In2Se4Te4Zn5 in C2, #5; LDA (remark: doubtful: it includes the strain energy of another functional's geometry); Zn5In2Se8–Zn5In2Te8 mixing energy (I-4m2 endmembers as reference): 16.23 meV atom⁻¹